Calculated properties

rock salt chromium nitride (space group Fm-3m), lithium-for-chromium substitution, 1 of 16 replaced | HSE03 (remark: not the ground state) | density of states within about 0.4 eV of the Fermi level: 0.222 states/eV per atom | spin polarisation near the Fermi level: 98.82 % | net spin moment of the cell: 43 μB | largest spin moment on one atom: 2.621 μB
Y2CoPtC (yttrium cobalt platinum carbide) (space group P4/mmm) | r²SCAN | density of states within about 0.4 eV of the Fermi level: 0.453 states/eV per atom
intermetallic NbCo4Ni (space group F-43m), tantalum-for-niobium substitution, 1 of 4 replaced | r2SCAN+rVV10 | density of states within about 0.4 eV of the Fermi level: 1.068 states/eV per atom | spin polarisation near the Fermi level: -59.21 % | net spin moment of the cell: 24.68 μB | largest spin moment on one atom: 1.745 μB
VWRu2Ni4Si10 (space group C2) | GGA-PBEsol | density of states within about 0.4 eV of the Fermi level: 0.321 states/eV per atom | energy of mixing from WRuNi2Si5 and VRuNi2Si5 in the Imm2 structure: -4.576 meV/atom
Co2Ni3Si10 (cobalt nickel silicide) (space group I4/mmm), antimony-for-silicon substitution (site 3 of 3), 5% Sb doping | r²SCAN | density of states within about 0.4 eV of the Fermi level: 0.173 states/eV per atom
Ru3CoRh2Al6 (space group Cmmm), Ni substituting for Co, 1 in 4 | GGA-PBEsol (remark: doubtful: it relaxed to a cell whose proportions differ from the given one's by over 8%) | density of states within about 0.4 eV of the Fermi level: 0.483 states/eV per atom
intermetallic SrAl5Ga (space group P4mm) | r²SCAN | density of states within about 0.4 eV of the Fermi level: 0.281 states/eV per atom
intermetallic Be12Mo (space group I4/mmm), neutral beryllium vacancy (14-fold site), 52-atom supercell | GGA-PBEsol | density of states within about 0.4 eV of the Fermi level: 0.188 states/eV per atom
TaNb2Si2 (tantalum niobium silicide) (space group P4/mbm), neutral tantalum vacancy, 30-atom supercell | r2SCAN+D3(BJ)+SOC | density of states within about 0.4 eV of the Fermi level: 0.401 states/eV per atom
ScRu2Ge2 (space group I4/mmm) | GGA-PBEsol | density of states within about 0.4 eV of the Fermi level: 0.586 states/eV per atom
Ga6NAs4Sb (space group Cm), neutral gallium interstitial, 36-atom supercell | HSE | density of states within about 0.4 eV of the Fermi level: 0.119 states/eV per atom
pyrite-type iridium oxide, titanium-for-iridium substitution, 1 of 16 replaced | HSE | density of states within about 0.4 eV of the Fermi level: 0.467 states/eV per atom
tetragonal IrV, platinum-for-vanadium substitution, 1 of 16 replaced | GGA-PBEsol | density of states within about 0.4 eV of the Fermi level: 1.020 states/eV per atom | spin polarisation near the Fermi level: -0.87 % | net spin moment of the cell: 1.32 μB | largest spin moment on one atom: 0.489 μB
intermetallic HfFeNi4 (space group R3m) | rVV10 | density of states within about 0.4 eV of the Fermi level: 0.980 states/eV per atom | spin polarisation near the Fermi level: -48.46 % | largest spin moment on one atom: 2.396 μB
intermetallic Sc2NiIn (space group P4/mmm), neutral indium vacancy, 32-atom supercell | r²SCAN | density of states within about 0.4 eV of the Fermi level: 0.644 states/eV per atom
intermetallic CrRh3 (space group Pm-3m) | GGA-PBEsol | density of states within about 0.4 eV of the Fermi level: 0.979 states/eV per atom | spin polarisation near the Fermi level: 34.49 % | largest spin moment on one atom: 1.672 μB